Simulation summary

With DFT (r2SCAN), we obtain for ZrWMn4 [F-43m] a density of states within about 0.2 eV of the Fermi level of 1.500 states/eV per atom.
With DFT (r2SCAN), we obtain for CoAg2Cu2 [I4/mmm] a density of states within about 0.2 eV of the Fermi level of 0.393 states/eV per atom, a spin polarisation near the Fermi level of -27.79 %, a shear modulus (Hill average) of 40.63 GPa, a Young's modulus (Hill average) of 110.4 GPa, an elastic constant C11 of 188.6 GPa and an elastic constant C12 of 85.30 GPa.